DFT results

* gaseous Ti(SiH3)3, name: tris(silyl)titanium: ωB97M-V//ωB97X-D3(BJ) (remark: not checked against measurements) adiabatic electron affinity (AEA) 2.78 eV
* β-Si₃N₄, oxygen interstitial neighboring a vacant silicon site, charge +3, spin 1/2, about C1 symmetry, nucleus: Si with 4 N at 1.72 to 1.83 Å, 2.74 Å from the atom with the most spin: PBEsol on HSE06 geometries net unpaired spin inside the atomic Voronoi polyhedron 0.012 electrons
* melt-quenched amorphous InGaZnO₄ (quench rate 270 K/ps), 24 Ga atoms, quenched sample no. 1, free of defects: r²SCAN with semicore states (remark: such values missed their lab check; a learned potential made the glass) average absolute nuclear quadrupole coupling constant C_Q of ⁷¹Ga across all sites 18.0 MHz, mean absolute ⁷¹Ga quadrupolar coupling constant C_Q over the 18 sites coordinated by 4 O atoms 19.8 MHz, mean absolute ⁷¹Ga quadrupolar coupling constant C_Q over the 5 sites coordinated by 5 O atoms 13.8 MHz
* the gas-phase dissociative ionization e⁻ + Ru(CO)4(NMe3) → Ru(CO)3(NMe3)⁺ + CO + 2 e⁻: ωB97M-V//ωB97X-D3(BJ) (remark: not checked against measurements; far from the other functionals) 0 K thermochemical threshold energy 7.47 eV
* gaseous Mo(acac), name: (acetylacetonato)molybdenum: ωB97M-V//ωB97X-D3(BJ) (remark: not checked against measurements; a ground state's spin is unsure) VIE 5.70 eV, IP_ad 5.31 eV
* the reaction SiH2CH2CHCH2* → SiHCH2CHCH2* + H* on Ni/Si-terminated NiSi(111): RPBE//rev-vdW-DF2 (remark: the barrier may be too low, as DFT didn't follow the whole path) E_a from the adsorbed reactant 0.47 eV
* diamond cubic Si in Fd-3m, vacancy of Si next to interstitial F, charge -1, spin 1, about C3v symmetry, nucleus: Si with 4 Si at 2.36 to 2.37 Å, 3.91 Å from the atom with the most spin, mean of 6 alike: PBEsol on HSE06 geometries (remark: the isotropic part lacks core polarization) isotropic hyperfine constant a(²⁹Si) -9.05 MHz, axial spin-dipolar term b of the ²⁹Si A-tensor (A∥ = a_iso + 2b) -1.26 MHz
* alpha-AlF₃, arsenic dopant on a fluorine site: DD-RSH-CAM (remark: a further charge may be stable) most positive stable charge 4 e, lower end of the stable charge-state range -2 e
* hexagonal TaB₂: RPBE (remark: not checked against measurements) ρ₀λ product along a (constant mean free path approximation) 5.94 ×10⁻¹⁶ Ω m², product of bulk resistivity and electron mean free path for current along c, with constant mean free path 5.72 ×10⁻¹⁶ Ω m², direction-averaged ρ₀λ product (constant mean free path approximation) 5.87 ×10⁻¹⁶ Ω m²
* CH₂C(O)CHC(CH)O on Rh(111) with 4.0 preadsorbed N atoms per nm², surface cell area 1.01 nm²: rev-vdW-DF2 minimum adsorbate–surface C–Rh distance 2.02 angstrom, minimum adsorbate–surface O–Rh distance 2.04 angstrom, longest carbon-carbon bond length in the adsorbate 1.51 angstrom, longest C-O bond length in the adsorbate 1.31 angstrom
* the product complex of the gas-phase abstraction MoF6 + SiH3 → MoF5 + SiH3F, doublet: r²SCAN-D4//ωB97X-D3(BJ) (remark: not checked against measurements) enthalpy relative to the separated reactants at 298 K -240.2 kJ mol⁻¹
* reaction [Cu(H₂O)₄]⁺ + CN⁻ ⇌ [Cu(CN)(H₂O)₃] + H₂O in water, ligand, in any protonation state: cyanide: LC-ωPBE-D3(BJ)/SMD//B3LYP-D4 with no outer waters (remark: the same calculation in ωB97M-V/SMD missed its lab check; the method's mean absolute error on like measurements is 8.8 log units) binding constant expressed as log10 K at 25 °C 19.8
* the reaction Mo(CO)5* → Mo(CO)4* + CO* on Mo(110): harmonic transition-state theory on optB88-vdW//rev-vdW-DF2 (remark: the same calculation in rev-vdW-DF2 missed its lab check on barriers; the barrier may be too low, as DFT didn't follow the whole path) log10 k_f(200 °C) in s⁻¹ 10.5, log10 k_f(300 °C) in s⁻¹ 10.9, log10 k_f(400 °C) in s⁻¹ 11.2, log10 k_b (s⁻¹ per site, unit coverages) at 300 °C 7.0
* hydroxylated m-ZrO₂(-111) with 4.5 bridging OH groups per nm², reaction (O)2Zr(NEtMe)2* + H2O → (O)2Zr(NEtMe)(OH)* + HNEtMe (co-reactant's ligand exchange; following O-H* + Zr(NEtMe)4 → O-Zr(NEtMe)3* + HNEtMe and then O-H* + O-Zr(NEtMe)3* → (O)2Zr(NEtMe)2* + HNEtMe; the grafted Zr is bonded to four O of the surface), 1.33 nm² surface cell: r²SCAN+rVV10 (remark: the reference surface relaxed to a lower form) formed Zr-O bond length in the final state (FS) 2.22 angstrom, formed H-O bond length in the final state (FS) 0.96 angstrom
* α-cristobalite SiO₂(101) surface with 4.9 single silanol groups per nm², band of the bend of OH bonded to Si (one mode per cell) at the reacting site after the step O-H* + RuCp2 → O-Ru(C5H5)* + CpH, cell area 1.6 nm²: DFT (PBEsol) (remark: such values missed their lab check in r2SCAN+rVV10; the product may have lower forms) harmonic wavenumber 1051 cm-1
* the intermediate in the aqueous cleavage of the Si-N bond of Si(OH)3-NH2 (a cluster model of silicon nitride) by water (helped by F⁻), 3 further explicit waters, etchant at 1 mol/L, associative path; at this point: adduct: ωB97M-V/SMD//B3LYP-D4 WBI of the Si–N bond to the leaving group 0.42, q_IAO(central Si) 1.83 e, leaving-nitrogen IAO charge -0.76 e
* aqueous cleavage of the Si-O bond of Si(OH)-O at a corner of the cage Si4O6, whose other corners bear H (a cluster model of SiO2) by F⁻, associative pathway, 3 additional explicit waters, etchant concentration 1 mol/L: LC-ωPBE-D3(BJ)/SMD//B3LYP-D4 (remark: this method missed its lab check) Δ‡G at 25 °C (greatest increase from the reactants or any preceding local minimum) 39.9 kJ mol⁻¹, log10 of the pseudo-first-order Eyring rate constant per bond in s⁻¹ at 25 °C and 1 mol/L etchant 5.8
* Pd in Fm-3m, Cl bound to a monovacancy, exposed to HCl and H₂ at 1 bar each, equilibrium vacancy population, compound formation suppressed: PBEsol on rescaled r²SCAN geometries (remark: not checked against measurements; run without spin, though r2SCAN would give the crystal moments) common logarithm of the equilibrium Cl-to-host atom ratio in solid solution at 100 °C -34.2, common logarithm of the equilibrium Cl-to-host atom ratio in solid solution at 400 °C -20.4, common logarithm of the equilibrium Cl-to-host atom ratio in solid solution at 800 °C -13.9
* hydrogen interstitial defect in amorphous In-Ga-Zn oxide of metal composition In:Ga:Zn = 5:1:6, 162-atom supercell, sample 4, E_F at the CBM, referenced to ½H₂: HSE06 hybrid DFT (remark: a learned potential made the glass; not checked against measurements) defect formation energy at the lowest-energy site, q = +1 -0.98 eV, formation energy of the charge -1 defect at its most stable site, with only hydrides counted in the -1 state 1.02 eV, defect formation energy at the lowest-energy site (q = -1, OH beside two trapped electrons) 0.42 eV
* dissociative attachment process e + BrF₄ → F⁻ + BrF₃ in the gas phase: B2GP-PLYP-D3(BJ)//ωB97X-D3(BJ) (remark: not checked against measurements) 0 K thermochemical threshold energy -2.32 eV
* Cu_5 cluster on H-terminated Si₀.₅Ge₀.₅(100)-(2×1) (one H per dimer atom), most favorable stacked or standing-up configuration: r²SCAN+rVV10 min. d(Cu–Cu), intracluster 2.29 angstrom, minimum distance to surface H atoms 1.59 angstrom, cluster charge by Bader (QTAIM) partitioning -0.07 e, net Hirshfeld spin moment of the cluster 0.5 μ_B, cluster–substrate binding energy excluding the relaxation of the detached cluster (positive = bound) 4.86 eV
* La_Hf substitutional defect in the Ti₃AlC(001)/m-HfO₂(001)/Ti₃AlC(001) heterostructure, monoclinic HfO₂ region, 8.3 Å away from the last atomic plane of the electrode at interface 2, bonded to 7×O, 7.5×10¹³ cm⁻²: r2SCAN meta-GGA (remark: one site in one model) charge state at the electrode Fermi level -1 e, electrons donated by the defect to the electrode (Bader) -0.20, net Bader charge of the La atom 2.14 e, closest-neighbor bond length of the La atom, to O 2.24 angstrom
* Mn on the Al site at the Σ5 (210)[001] symmetric tilt grain boundary of L1_2 Al₃Sc, with 2.68 solute atoms per square nanometre: LDA + Landauer transport (remark: the same calculation in r2SCAN missed its lab check on pure metals' clean boundaries; what a magnetic solute adds depends strongly on the functional; may not be converged) AR_↑ 5.06 fΩ m², spin-down channel area-specific resistance 4.14 fΩ m²
* Ti(C2H5)CpCl2 adsorbed on Al-terminated Al3Ti(110): r²SCAN+rVV10//rev-vdW-DF2 (remark: the same calculation in rev-vdW-DF2 missed its lab check; a bond is so stretched that an adsorbate may be little more than its pieces) energy of formation from Ti(s), CH₄(g), HCl(g) and H₂(g) 3.22 eV